With LDA, we obtain for PdTe2 (P-3m1, trigonal) (-1.5% strain applied along the [0001] axis) a mean density of states in a window of roughly ±0.2 eV centred on EF of 0.478 states/eV per atom, an average electron speed at the Fermi level of 6.763 10⁵ m/s, a strain energy per atom of 0.981 meV/atom and a uniaxial stress σ (positive in tension) of -0.892 GPa.
Calculations on La2Ru2GeSi (P4mm, tetragonal) with PBEsol yield a mean density of states in a window of roughly ±0.2 eV centred on EF of 0.743 states/eV per atom, an isotropic shear modulus μ (Hill approximation) of 40.03 GPa, a VRH-averaged elastic modulus E of 102.8 GPa, an elastic stiffness constant C11 of 181.1 GPa, an elastic stiffness constant C12 of 77.10 GPa and an elastic stiffness constant C13 of 40.88 GPa.
With HSEsol+SOC, we obtain for BaAsF (Cmcm, orthorhombic) ((001) in-plane biaxial strain of +2%, no out-of-plane cell relaxation) (remark: doubtful) a mean density of states in a window of roughly ±0.2 eV centred on EF of 0.160 states/eV per atom.
Calculations on MnZnSi (I4/mmm, tetragonal) with HSE12s yield a mean density of states in a window of roughly ±0.2 eV centred on EF of 0.430 states/eV per atom, a spin polarisation near the Fermi level of -16.71 % and a largest local magnetic moment (spin contribution) of 4.461 μ_B.
Calculations on PtCoO2 (R-3m) (at 10 GPa) with vdW-DF3-opt2 yield a mean density of states in a window of roughly ±0.2 eV centred on EF of 0.140 states/eV per atom.
Calculations on NbS2 (R-3m, rhombohedral) (-0.5% (0001) biaxial strain) with r²SCAN yield a mean density of states in a window of roughly ±0.2 eV centred on EF of 0.596 states/eV per atom and an average electron speed at the Fermi level of 4.471 10⁵ m/s.
With PBEsol, we obtain for MgSrZnN2 (I4mm, tetragonal) a mean density of states in a window of roughly ±0.2 eV centred on EF of 0.036 states/eV per atom.
Calculations on ScHfB4 (Immm, orthorhombic) with HISS yield a mean density of states in a window of roughly ±0.2 eV centred on EF of 0.145 states/eV per atom.
With r²SCAN, we obtain for GeSn (Pmma, orthorhombic) (in the SiSn lattice) a mean density of states in a window of roughly ±0.2 eV centred on EF of 0.044 states/eV per atom.
With r²SCAN, we obtain for Y2PtAl (Amm2, orthorhombic) (in the La2PtAl lattice) a mean density of states in a window of roughly ±0.2 eV centred on EF of 0.930 states/eV per atom, an average electron speed at the Fermi level of 3.283 10⁵ m/s, an orientationally averaged unscreened plasma frequency of 3.494 eV and a direction-averaged ρλ of 15.93 10⁻¹⁶ Ω m².
Calculations on HfNbMo3 (R3m) with r²SCAN yield a mean density of states in a window of roughly ±0.2 eV centred on EF of 0.632 states/eV per atom, an orientationally averaged unscreened plasma frequency of 5.622 eV, a ħω_p,ab of 5.741 eV, a free-carrier plasma energy in the c direction of 5.375 eV, a direction-averaged ρλ of 9.529 10⁻¹⁶ Ω m² and a resistivity–mean free path product in the basal plane of 9.004 10⁻¹⁶ Ω m².
With LDA, we obtain for MnS2 (R-3m, rhombohedral) a mean density of states in a window of roughly ±0.2 eV centred on EF of 0.391 states/eV per atom, an average electron speed at the Fermi level of 2.713 10⁵ m/s, a spin polarisation near the Fermi level of -18.56 % and a largest local magnetic moment (spin contribution) of 2.910 μ_B. As measured, MnS2 (pyrite, Pa-3) has an ordered moment of 5 μB (for Mn).
Calculations on Mg7Sn (Fm-3m, cubic) with r²SCAN+D3(BJ)+SOC (remark: doubtful: the k-mesh, or the interpolation on it, may be too coarse) yield a mean density of states in a window of roughly ±0.2 eV centred on EF of 0.431 states/eV per atom.
With vdW-DF3-opt2, we obtain for HfAl2 (P6/mmm, hexagonal) a mean density of states in a window of roughly ±0.2 eV centred on EF of 0.438 states/eV per atom and an average electron speed at the Fermi level of 6.172 10⁵ m/s.
Calculations on WMo2Pt (P42/mmc, tetragonal) with r²SCAN yield a mean density of states in a window of roughly ±0.2 eV centred on EF of 0.891 states/eV per atom.
With PBEsol, we obtain for In4AuSb5 (I-4, tetragonal) (in the In4GaSb5 lattice) a mean density of states in a window of roughly ±0.2 eV centred on EF of 0.469 states/eV per atom.